Calculated properties

Within PET-OMat-S (machine-learned potential), RuNiAl2 (space group P4/mmm) is found to have an average volume per atom of 12.9 Å³/atom.
Within DFT-r2SCAN, Mg3SeTe2 (space group Imm2) is found to have a hole conductivity effective mass (directional harmonic mean) of 0.765 m_0.
Ge7Si (space group Pmm2) (-3% biaxial strain in the (100) plane) was studied in PET-MAD-S 1.6 (machine-learned potential), where its average volume per atom equals 21.6 Å³/atom.
K2Mn2O3 (space group P21/c) (-2.25% biaxial strain in the (100) plane, other dimensions held) was studied in DFT (LDA), where its net magnetic moment μ equals 1.43 μB/atom.